Calculated properties

TiN(100) (clean surface), bis(acetylacetonato)dicarbonylruthenium adsorbed on a full inhibitor layer of aniline (bound by aniline → C6H6N* + ½ H2; 4.5 per nm²), 1.78 nm² cell by rev-vdW-DF2//r²SCAN+rVV10 (remark: not checked against measurements) → molecular adsorption energy (negative if bound) -0.53 eV
a-Al2O3 (7.2 OH/nm²), bis(acetylacetonato)dioxomolybdenum adsorbed on a full inhibitor layer of acetic acid (bound by AcOH + OH* → C2H3O2* + H2O; 5.4 per nm²), less one molecule per cell,, 1.11 nm² cell by r²SCAN+rVV10 (remark: not checked against measurements; one patch of a glass that a learned potential made; the reference layer relaxed to a lower form; the slab has a lower form) → molecular adsorption energy (negative if bound) -1.20 eV
a-HfO2 (6.7 OH/nm²), tricarbonyl(trimethylenemethane)ruthenium adsorbed on a full inhibitor layer of butanethiol (bound by BuSH + OH* → C4H9S* + H2O; 3.3 per nm²), less one molecule per cell,, 1.19 nm² cell by ωB97M-V//r²SCAN+rVV10 (remark: not checked against measurements; one patch of a glass that a learned potential made) → molecular adsorption energy (negative if bound) -0.76 eV
bare Cu(111), dicarbonyl(cyclopentadienyl)(ethyl)ruthenium adsorbed on a full inhibitor layer of butanethiol (bound by BuSH → C4H9S* + ½ H2; 6.1 per nm²), less one molecule per cell,, 1.48 nm² cell by optB88-vdW//r²SCAN+rVV10 (remark: not checked against measurements) → molecular adsorption energy (negative if bound) -0.73 eV
bare W(110), H2O adsorbed on a full inhibitor layer of butylamine (bound by BuNH2 → C4H10N* + ½ H2; 6.1 per nm²), 1.48 nm² cell by RPBE//r²SCAN+rVV10 (remark: r2SCAN+rVV10 missed its lab check on layers' densities and losses) → molecular adsorption energy (negative if bound) 0.00 eV
model native oxide of Cu: Cu2O(100), bridging OH coverage 5.6 per nm², tetrakis(dimethylamido)hafnium adsorbed on a full inhibitor layer of acetic acid (bound by AcOH + OH* → C2H3O2* + H2O; 5.6 per nm²), less one molecule per cell,, 1.43 nm² cell by r²SCAN+rVV10 (remark: not checked against measurements) → molecular adsorption energy (negative if bound) -0.96 eV
bare cubic TaN(100), distorted, MoCl5 adsorbed on a full inhibitor layer of bis(dimethylamino)dimethylsilane (bound by SiMe2(NMe2)2 → SiC4H12N* + C2H6N*; 1.3 per nm²), less one molecule per cell,, 1.54 nm² cell by optB88-vdW//r²SCAN+rVV10 (remark: not checked against measurements; its electronic state is in doubt; the ideal slab's distortion is peculiar to this cell) → molecular adsorption energy (negative if bound) -7.72 eV
methylated amorphous SiO2 with 2.8 × 10¹⁴ Si-CH3/cm² and 1.4 × 10¹⁴ OH/cm² (SiOCH model), dicobalt hexacarbonyl tert-butylacetylene adsorbed on a full inhibitor layer of (dimethylamino)trimethylsilane (bound by SiMe3(NMe2) + H* → SiC3H9* + C2H7N; 0.7 per nm²), 1.45 nm² cell by r²SCAN+rVV10 (remark: not checked against measurements; one patch of a glass that a learned potential made; the slab may have a lower form) → molecular adsorption energy (negative if bound) -0.82 eV
amorphous MoO3 with 4.1 OH per nm² (a model of molybdenum's native oxide), bis(ethylcyclopentadienyl)ruthenium adsorbed on a full inhibitor layer of butylphosphonic acid (bound by BuPO3H2 + OH* → PC4H10O3* + H2O; 3.4 per nm²), less one molecule per cell,, 1.46 nm² cell by HSE06-D3(BJ)//r²SCAN+rVV10 (remark: not checked against measurements; its electronic state is in doubt; may be too low, as electrons probably enter the slab's coarsely sampled conduction band; one patch of a glass that a learned potential made; the reference layer relaxed to a lower form) → molecular adsorption energy (negative if bound) -0.94 eV
clean Mo(110) surface, diethylzinc adsorbed on a full inhibitor layer of butanethiol (bound by BuSH → C4H9S* + ½ H2; 5.9 per nm²), less one molecule per cell,, 1.54 nm² cell by rev-vdW-DF2//r²SCAN+rVV10 (remark: not checked against measurements) → molecular adsorption energy (negative if bound) -0.35 eV
amorphous WO3 surface bearing 4.1 OH groups per square nanometer, a model of the native oxide on W metal, MoO2Cl2 adsorbed on a full inhibitor layer of trimethoxy(propyl)silane (bound by Si(nPr)(OMe)3 + H* → SiC5H13O2* + CH4O; 2.0 per nm²), 1.46 nm² cell by ωB97M-V//r²SCAN+rVV10 (remark: not checked against measurements; one patch of a glass that a learned potential made) → molecular adsorption energy (negative if bound) -0.74 eV
bare TiSi2 (C54) (001), MoO2Cl2 adsorbed on a full inhibitor layer of bis(dimethylamino)dimethylsilane (bound by SiMe2(NMe2)2 → SiC4H12N* + C2H6N*; 1.3 per nm²), less one molecule per cell,, 1.57 nm² cell by optB88-vdW//r²SCAN+rVV10 (remark: not checked against measurements; its electronic state is in doubt; the slab has a lower form) → molecular adsorption energy (negative if bound) -4.86 eV
clean Co(0001) surface, tricarbonyl(trimethylenemethane)ruthenium adsorbed on a full inhibitor layer of butylphosphonic acid (bound by BuPO3H2 → PC4H10O3* + ½ H2; 5.4 per nm²), 1.47 nm² cell by optB88-vdW//r²SCAN+rVV10 (remark: not checked against measurements) → molecular adsorption energy (negative if bound) -0.45 eV
clean Ru(0001) surface, bis(ethylcyclopentadienyl)ruthenium adsorbed on a full inhibitor layer of butyl(dimethylamino)dimethylsilane (bound by SiMe2(nBu)(NMe2) → SiC8H20N* + ½ H2; 1.9 per nm²), less one molecule per cell,, 1.57 nm² cell by r²SCAN+rVV10 (remark: not checked against measurements; the inhibitors move aside, over an unknown barrier) → molecular adsorption energy (negative if bound) -0.89 eV
clean CoSi2(111) terminated by a Si-Co-Si trilayer, MoO2Cl2 adsorbed on a full inhibitor layer of aniline (bound by aniline → C6H6N* + H*; 3.6 per nm²), 1.10 nm² cell by r²SCAN+rVV10 (remark: not checked against measurements) → molecular adsorption energy (negative if bound) -0.61 eV
(110) face of silicon in which every outermost atom carries one hydrogen atom, (cyclopentadienyl)tris(dimethylamido)hafnium adsorbed, 1.25 nm² cell by HSE06-D3(BJ)//r²SCAN+rVV10 (remark: not checked against measurements) → molecular adsorption energy (negative if bound) -0.73 eV